compound, space group, method, result
PbMnCl6, R-3m, r2SCAN+U+rVV10, basal-plane hole effective mass 1.6 m₀; hole effective mass along the c axis 3.3 m₀
Sr3Pd2Au2Ge4, "Immm, orthorhombic", r2SCAN, DOS at EF 0.53 per eV per atom
C13H15BrF4N2, "Cc, monoclinic", r2SCAN+rVV10, atomic volume 9 A^3/atom
Na2TlGdO4, "Fmmm, orthorhombic", r2SCAN, a-axis hole effective mass 2.0 m₀; hole effective mass along the c axis 2.9 m₀
Zr2CuP, "Amm2, orthorhombic", r2SCAN, perceptual lightness L* 74; color coordinate a* 0.00; b* value 0.00; CIELAB chroma C* 0.00
LiCuGa2S4, "I-4, tetragonal", r2SCAN, ⟨q_Bader⟩(Li) 0.88 e; ⟨q_Bader⟩(Cu) 0.54 e; ⟨q_Bader⟩(Ga) 1.32 e; ⟨q_Bader⟩(S) -1.01 e
CsScGeS4, "P2_1/m, monoclinic", r2SCAN+rVV10, Cs 5p electron count per atom (filled states) 6.0; mean energy of the filled cesium 5p states measured from the valence band edge -7.92 eV; Sc 3d electron count per atom (filled states) 1.5; Ge 4s electron count per atom (filled states) 1.2; mean energy of the filled germanium 4s states measured from the valence band edge -10.20 eV; Ge 4p electron count per atom (filled states) 2.2
Y5Pd2Ag, I4/mcm, r2SCAN, calculated electronic band gap 0.0 eV
C4H8CuN4O8, "C2/c, monoclinic", r2SCAN+rVV10, shear modulus μ 14.3 GPa; elastic modulus (E) 37.0 GPa; Poisson's ratio ν 0.29; calculated density 2.20 g/cm³; bulk modulus −V(∂P/∂V) 26.0 GPa; universal elastic anisotropy (AU) 2.0
CaLaNi8C2, "P6/mmm, hexagonal", r2SCAN, nearest-neighbour bond length d(Ni–C) 1.94 angstrom; shortest Ni–Ni distance 2.52 angstrom; nearest-neighbour bond length d(Ca–Ni) 2.83 angstrom; nearest-neighbour bond length d(La–Ni) 2.91 angstrom
TlScGeSe3, "P2_1/m, monoclinic", r2SCAN+rVV10, hole mass along the b-axis 0.38 m₀; mh at 5° to the (100) plane normal 0.40 m₀; hole effective mass at 5° from the c axis 1.0 m₀
ordered Sc2Mg0.5Zn0.5Rh, "R-3m, rhombohedral", r2SCAN, R at λ = 450 nm 40 %; R at λ = 550 nm 36 %; R at λ = 633 nm 37 %; R at λ = 650 nm 38 %